GFN1-xTB (tight binding) predicts that V3TiC3 in R3m (-1.5% biaxial strain in the (0001) plane) has an energy relative to the unstrained cell of 2.651 meV/atom and a mean in-plane stress, positive in tension of -4.652 GPa.
GGA-PBEsol gives LiSbF6 in Fm-3m a mean electron effective mass of 1.02 electron masses.
r2SCAN meta-GGA gives CuW4Nb2Ta in R-3m a density of states within about 0.2 eV of the Fermi level of 0.558 states/eV per atom, a shear modulus (Hill average) of 87.11 GPa, a Young's modulus (Hill average) of 233.2 GPa, an elastic constant C11 of 370.8 GPa, an elastic constant C12 of 191.2 GPa and an elastic constant C13 of 161.5 GPa.
r²SCAN+SOC predicts that UPt2In in Fm-3m (remark: not the ground state) has a density of states within about 0.2 eV of the Fermi level of 1.119 states/eV per atom, a largest spin moment on one atom of 1.937 μB and a largest orbital moment on one atom, in size of 1.024 μB.
OFR2 gives FeRhPtNi in Pmmm a net magnetic moment of 1.23 μB per atom.
PET-OMAD-S (machine-learned potential) predicts that CdPb3Se4 in R-3m has a bulk modulus of 53 GPa.
r2SCAN meta-GGA predicts that ZrCdSi2O7 in C2 (-1.5% uniaxial strain along [100]) has a volume of 12.3 Å³ per atom.
SOGGA gives PdNi6Ag3Sn2 in P-3m1 (on the lattice of PdNi6Cu3Sn2) a density of states within about 0.4 eV of the Fermi level of 0.677 states/eV per atom.
PBEsol+DMFT gives Fe7Ni in Pmmm (-2.25% biaxial strain in the (001) plane) a largest lasting moment of a d shell in the paramagnet of 2.132 μB and a largest instantaneous moment of a d shell of 2.518 μB.
GGA-PBEsol predicts that CdI3 in C2 has a formation energy of -0.65 eV per atom.
GAM predicts that NbAlSr2O6 in Fm-3m has a calculated band gap of 2.95 eV.
DFT-LDA predicts that HfBe2 in P6/mmm (+2.25% uniaxial strain along [11-20]) has a density of states within about 0.2 eV of the Fermi level of 0.561 states/eV per atom, a mean Fermi velocity of 4.627 10⁵ m/s, an energy relative to the unstrained cell of 4.502 meV/atom and a uniaxial stress, positive in tension of 5.141 GPa.
PET-OMAD-S (machine-learned potential) predicts that NbSc2B6 in P6/mmm has an elastic constant C44 of 208.2 GPa, a Poisson's ratio (Hill average) of 0.124, a longitudinal speed of sound in a polycrystal of 9.864 km/s, a transverse speed of sound in a polycrystal of 6.463 km/s and an elastic Debye temperature of 997.8 K.
GW (G0W0 from PBE) predicts that CaC2 in I4/mmm (at 4 GPa) has a calculated band gap of 2.65 eV.
GGA-PBEsol gives Au3NbTe4 in P-43m a volume of 29.6 Å³ per atom.
r²SCAN+D3(BJ)-ATM gives Nb2C in P-3m1 a volume of 14.0 Å³ per atom.
r²SCAN+rVV10 gives Sn2Te3 in R-3m (+2.4% biaxial strain in the (0001) plane) a strain normal to the (0001) plane of -3.385 %.
r2SCAN meta-GGA gives CuSnBi2 in I-42d a calculated band gap of 0.00 eV.
r2SCAN meta-GGA predicts that Fe2ScYCGe2 in Cm has a volume of 15.2 Å³ per atom.
HSE06 hybrid DFT gives Ag6Au2Mn in P-1 (+2% uniaxial strain along [100], other dimensions held) a density of states within about 0.2 eV of the Fermi level of 0.255 states/eV per atom, a spin polarisation near the Fermi level of -7.05 % and a largest spin moment on one atom of 4.579 μB.
DFT-LDA gives BiInAgCo in Pmn2_1 (-2.25% uniaxial strain along [100]) a density of states within about 0.2 eV of the Fermi level of 0.587 states/eV per atom, an energy relative to the unstrained cell of 2.116 meV/atom and a uniaxial stress, positive in tension of -1.440 GPa.
MS0 predicts that ordered Ge0.875Si0.125C in R3m (at 1.5 GPa) has a density of states within about 0.4 eV of the Fermi level of 0.145 states/eV per atom.
DFT-LDA gives Zn4HgMgTe6 in P3m1 a volume of 29.6 Å³ per atom.
r2SCAN meta-GGA predicts that Ni3Ir3Ge2Si2 in Cm has a mean distance from the Ir site to its 11 nearest neighbours of 2.643 Å.